DFT results

With ωB97M-V//r2SCAN+rVV10, we obtain for the ligand transfer F* + SiCl(CH3)3 → Cl* + SiF(CH3)3, which hands Cl to a top Hf atom (originally bonded to 5 F and 3 O) on fluorinated (-111) facet of m-HfO₂ carrying 18.3 F per square nanometre (1.31 nm² cell) (remark: not checked against measurements; a surface atom is also pulled from its site; the starting site has a lower form; the surface is metastable, as it has a lower form) a reaction energy with products still adsorbed, relative to the separated reactants of 0.16 eV.
With r2SCAN+rVV10, we obtain for the band of the symmetric C-H stretch of CH3 bonded to N (5 modes per cell) at the reacting site after the step Hf(NMe2)4 → Hf(NMe2)3* + NMe2* on adsorbate-free Ir(111) (1.0 nm² cell) (remark: the product may have lower forms) a bond length averaged over the stretching bonds of 1.102 angstrom and a Cartesian force constant of the bonded pair projected onto the bond axis of 27.2 eV/Å².
Calculations on the gas-phase dissociative ionization e⁻ + W(CO)₅(py) → W(CO)₅ + pyridine⁺ + 2 e⁻ (py: pyridine) with ωB97M-V//ωB97X-D3(BJ) (remark: not checked against measurements) yield a 0 K thermochemical threshold energy of 10.72 eV.
With r2SCAN, we obtain for niobium at an interstitial site in hexagonal Ta₂AlC (P6₃/mmc) (remark: not checked against measurements; it pushes an atom of Al off its site) an E_sol(Nb) vs. bulk Nb of 2.71 eV.